{"compound": "a free-standing (11-20) film of 10 cation layers cut from wurtzite (P63mc) GaN", "system": "with 4 H2O taken up on each face per 29 Å² cell", "method": "r2SCAN on r2SCAN+rVV10 geometries", "remark": "not checked against measurements", "ΔE vs. bulk WZ (P63mc) + free H₂O at 0 K [meV per cation]": -280.6}